## amorphous HfO2 slab, bare before 5.0 HBr per nm² were added, recoil ejection of H2O from the surface, individual trajectory after a 4.162 eV surface-normal kick toward the vacuum on H2O as a whole, linked to the slab by 1 O–Hf bond, its O located 3.60 Å below the uppermost atom, 1.19 nm² cell at 0 K
r2SCAN molecular dynamics results
remark: may be off, as the trajectory didn't conserve energy well; a learned potential made the glass
instantaneous restoring force experienced by the H2O moiety at time 146.87 fs: 0.16 eV/Å
instantaneous restoring force experienced by the H2O moiety at time 177.6 fs: -0.01 eV/Å
instantaneous restoring force experienced by the H2O moiety at time 207.6 fs: -0.05 eV/Å
instantaneous restoring force experienced by the H2O moiety at time 236.1 fs: 0.01 eV/Å

## α-quartz SiO2(0001) with 9.7 geminal silanols per nm² after addition of 1.4 HF per nm², recoil ejection of H2O from the surface, centre-of-mass kick of 0.7655 eV on H2O away from the surface along its normal, no covalent bonding to the surface, H uppermost, 1.44 nm² cell, 0 K, single run
r2SCAN molecular dynamics results
remark: may be off, as the trajectory didn't conserve energy well
instantaneous restoring force experienced by the H2O moiety at time 19.3 fs: 0.33 eV/Å
instantaneous restoring force experienced by the H2O moiety at time 38.8 fs: 0.32 eV/Å
instantaneous restoring force experienced by the H2O moiety at time 62.8 fs: 0.23 eV/Å
instantaneous restoring force experienced by the H2O moiety at time 91.3 fs: 0.12 eV/Å